Simulation summary

alpha-cadmium sulphate
functional: r2SCAN+rVV10
G_VRH: 31.42 GPa
Hill-averaged Young's modulus: 83.35 GPa

trigonal Lu2ScTl9 (P-3m1, No. 164)
functional: PET-MAD-S 1.6 (machine-learned potential)
remark: without LO-TO splitting
highest-frequency Γ mode without LO–TO splitting: 132 cm-1